formula	symmetry	case	theory	result	lab value
NbRhAu	I4mm	(110) surface, 7.1 Å film	GGA-PBEsol	work function 4.86 eV	-
La2Se3	P21/m	-	r²SCAN+rVV10	calculated largest gap near EF 1.067 eV; calculated highest occupied to lowest unoccupied eigenvalue gap 1.067 eV	La2Se3 (I-43d): band gap = 2.3 eV